crystal & symmetry & theory & remark & mixing energy relative to CaLa$_2$InO and CaLa$_2$InS in the P4/mmm structure [meV atom⁻¹] \\
\hline
tetragonal Ca$_2$La$_4$In$_2$SO & I4/mmm & HISS & doubtful: the cell and its end members may not have kept one structure & -3.305 \\